Within HSE06+D3(BJ), interstitial H near the interface of amorphous Al2O3 on SnO(001) (distance 5.3 Å into SnO from interface 2, bonding: 1 O at q = +1, 2 Sn at q = -1) (remark: one site in one model; this method missed its lab check) is found to have an isotropic 119Sn hyperfine splitting constant of the atom bearing the most spin density, in the 0 charge state of -4895.0 MHz.